Crystal, Space group, Theory, Fractional change in magnetic moment per fractional change in volume, Incompressibility K [GPa]
C4Ca2Co3Fe2, Fmmm, r2SCAN, 5.14, 194
Ba3Ir, P63/mcm, r2SCAN+rVV10, -5.55, 9.4
AuLuNi4, F-43m, r2SCAN, 2.54, 168
BaBiCr2O8, C2/m, r2SCAN+U, 0.15, 59.9
MnPd6Zn, P4/mmm, r2SCAN, 0.28, 166
O11Ru4Sr4, P1, r2SCAN, -0.02, 150
Y2VIr4Si3, P-4m2, r2SCAN, 3.98, 189
CoRuSn4, I422, r2SCAN, 1.77, 113